BaAgCuSe2 (space group Cmme) was studied in MACE-MPA-0 (machine-learned potential), where its ΔHf equals -0.85 eV atom⁻¹.

Within DFT (PBEsol), the ordered TiTa0.5Nb1.5 (010) surface (space group P-1) (t_film = 5.3 Å) is found to have a surface energy γ of 2.50 J m⁻².

Ti2Ag5 (space group I4/mmm) was studied in DFT (PBEsol), where its calculated E_gap equals 0.00 eV.

Zn substituting for Cu (6-fold site) in ScCu5 (space group P6/mmm) (1 in 30) was studied in HSE06 hybrid DFT, where its D(E) averaged from about 0.4 eV below to about 0.4 eV above EF equals 0.410 states/eV per atom.

Magnesium substituting for zinc (Mg_Zn) in ZnCo2ScGe2 (space group P-3m1) (site fraction 1/6) was studied in HSE06 hybrid DFT, where its D(E) averaged from about 0.4 eV below to about 0.4 eV above EF equals 0.423 states/eV per atom.

the AlCo2Si (110) surface (space group P4/mmm) (t_film = 3.8 Å) was studied in r2SCAN+SOC, where its D(E) averaged from about 0.2 eV below to about 0.2 eV above EF equals 0.360 states/eV per atom, its max. atomic spin moment ms equals 1.091 Bohr magnetons and its largest absolute orbital contribution to an atom's magnetic moment equals 0.049 Bohr magnetons.

Within r2SCAN meta-GGA, a (001)-oriented film of CuAg4 (~9 Å thick ({111} of the parent cubic lattice), outermost Ag replaced by Li) is found to have a calculated E_gap of 0.00 eV.

the Y3Se2 (11-20) surface (space group R-3m) (t_film = 3.9 Å) was studied in DFT (PBEsol), where its surface energy γ equals 1.05 J m⁻².

Within HSE06 hybrid DFT, alpha-Cr2Ti is found to have a D(E) averaged from about 0.4 eV below to about 0.4 eV above EF of 0.377 states/eV per atom.

Within DFT (PBEsol), the CdSbO2Cl (110) surface (space group P21/m) (t_film = 6.6 Å) is found to have a surface energy γ of 0.39 J m⁻².

Within DFT (PBEsol), the Ni6Sc2Si (001) surface (space group C2/m) (t_film = 10.7 Å) is found to have a surface energy γ of 1.86 J m⁻².

Within vdW-DF-cx, a (10-10)-oriented film of Y3Sb2Te (~11 Å thick ({211} of the parent cubic lattice), outermost Y replaced by Sc) is found to have a D(E) averaged from about 0.2 eV below to about 0.2 eV above EF of 0.699 states/eV per atom.

Neutral antisite sulfur on the zinc sublattice (S_Zn) (site 2 of 6) in ordered ZnS0.5Te0.5 (space group Cm) (36-atom host supercell, chemical potentials taken from the elemental phases) was studied in SCAN+rVV10 (remark: doubtful: it includes the strain energy of another functional's geometry), where its formation enthalpy equals 2.61 eV.

Platinum substituting for lead (Pt_Pb) in rocksalt PbSe (dopant: Pt, 6.25%) was studied in DFT-LDA (remark: doubtful: the moment doesn't fit the electron count, so bands are partly filled on this k-mesh), where its M_tot per cell equals 0.514 Bohr magnetons and its max. atomic spin moment ms equals 0.165 Bohr magnetons.

Within DFT (PBEsol), the Ti2NbC3 (10-10) surface (space group P-3m1) (t_film = 10.7 Å) is found to have a D(E) averaged from about 0.2 eV below to about 0.2 eV above EF of 0.314 states/eV per atom.

Within vdW-DF-cx, a neutral vanadium interstitial in V2PtSe6 (space group C2/m) (27-atom host supercell, chemical potentials taken from the elemental phases) (remark: doubtful: it includes the strain energy of another functional's geometry) is found to have a formation enthalpy of -0.30 eV.

Within GAM, the TaZrSi (001) surface (space group I4/mmm) (t_film = 7.3 Å) (remark: doubtful: it includes the strain energy of another functional's geometry) is found to have a surface energy γ of 1.87 J m⁻².

A neutral vacant tellurium site (Va_Te) (site 5 of 5) in a sheet of Ga4In2Te5Se (36 atoms/cell) was studied in r2SCAN meta-GGA (remark: doubtful), where its ionisation energy equals 5.35 eV.

Within r2SCAN meta-GGA, Cu4Al (space group P21/m) is found to have a volume of 11.9 A^3/atom.

the Pd2NpGe2 (100) surface (space group I4/mmm) (t_film = 4.1 Å) was studied in mBEEF, where its WF equals 4.35 eV.

ordered Sn1.5Ge0.5O3 (space group R3) was studied in HSE06 hybrid DFT, where its calculated E_gap equals 3.41 eV.

Chlorine substituting for oxygen (Cl_O) (2-fold site) in V3SrO7 (space group Pmmn) (site fraction 1/28) was studied in r2SCAN meta-GGA, where its substitution energy E_sub equals 2.26 eV.

the LiRbSe (100) surface (space group P4/nmm) (t_film = 20.5 Å) was studied in DFT (PBEsol), where its surface energy γ equals 0.38 J m⁻².

Within DFT (PBEsol), copper substituting for silicon (Cu_Si) in hexagonal WSi2 (space group P6222) (site fraction 1/18) is found to have a substitution energy E_sub of 0.15 eV.